According to r2SCAN, Ga2SeTe2(0 1 0) surface (space group Cc, monoclinic) (14.0 Å film) has an electron affinity (EA) of 4.3 eV.